Calculations on kesterite-type copper zinc silicon selenide with r2SCAN shifted to the HSE06 gap yield a refractive index in the long-wavelength limit of 2.73, a high-frequency relative permittivity of 7.43, a refractive index at a wavelength of 589 nm of 3.09, a long-wavelength refractive-index anisotropy of 0.012, a birefringence at 589 nm of 0.036 and an optical absorption edge at 1 μm⁻¹ (direct transitions only) of 2.01 eV.
With r2SCAN+rVV10 shifted to the HSE06 gap, we obtain for MgCd2I6 (C2/m) a refractive index in the long-wavelength limit of 2.16, a high-frequency relative permittivity of 4.67, a refractive index at a wavelength of 589 nm of 2.25, a long-wavelength refractive-index anisotropy of 0.042, a birefringence at 589 nm of 0.050 and an Abbe's number of 18.
Calculations on KYCrCl₆ (C2/c) with r2SCAN+U+rVV10 shifted to the HSE06 gap yield a refractive index in the long-wavelength limit of 1.66, a high-frequency relative permittivity of 2.74, a refractive index at a wavelength of 589 nm of 1.68, a long-wavelength refractive-index anisotropy of 0.039, a birefringence at 589 nm of 0.042 and an Abbe's number of 45.
Calculations on Cs2MgVF6 (Fm-3m) with r2SCAN+U shifted to the HSE06 gap yield a refractive index in the long-wavelength limit of 1.57, a high-frequency relative permittivity of 2.45, a refractive index at a wavelength of 589 nm of 1.58, an Abbe's number of 88, an optical absorption edge at 1 μm⁻¹ (direct transitions only) of 7.30 eV and a computed offset of the absorption onset above the band gap of 2.39 eV.
With r2SCAN+rVV10 shifted to the HSE06 gap, we obtain for C₄H₆F₄Li₂N₂O₁₁S₄ (P-1) a refractive index in the long-wavelength limit of 1.53, a high-frequency relative permittivity of 2.35, a refractive index at a wavelength of 589 nm of 1.55, a long-wavelength refractive-index anisotropy of 0.064, a birefringence at 589 nm of 0.067 and an Abbe's number of 65.
With r2SCAN shifted to the HSE06 gap, we obtain for LuYN₂ (R-3m) a refractive index in the long-wavelength limit of 2.94, a high-frequency relative permittivity of 8.66, a refractive index at a wavelength of 589 nm of 3.16, a long-wavelength refractive-index anisotropy of 0.006, a birefringence at 589 nm of 0.008 and an optical absorption edge at 1 μm⁻¹ (direct transitions only) of 1.57 eV.
With r2SCAN shifted to the HSE06 gap + spin-orbit coupling, we obtain for IrPCl2 (P3m1) a refractive index in the long-wavelength limit of 2.54, a high-frequency relative permittivity of 6.46, a refractive index at a wavelength of 589 nm of 2.69, a long-wavelength refractive-index anisotropy of 0.170, a birefringence at 589 nm of 0.243 and an Abbe's number of 13.
Calculations on Sr(NO3)2 (Fdd2) with r2SCAN shifted to the HSE06 gap yield a refractive index in the long-wavelength limit of 1.62, a high-frequency relative permittivity of 2.64, a refractive index at a wavelength of 589 nm of 1.65, a long-wavelength refractive-index anisotropy of 0.193, a birefringence at 589 nm of 0.206 and an Abbe's number of 40. As measured, Sr(NO3)2 (Pa-3) has a refractive index of 1.567 (at 589.3 nm, 293 K) and an electronic permittivity of 2.46.